Computed values

Q: What does vdW-DF3-opt2 give for Y4N2STeSe [P-1] (P-1 order with 80% unlike pairs)?
A: The electron effective mass is 0.63 m_e.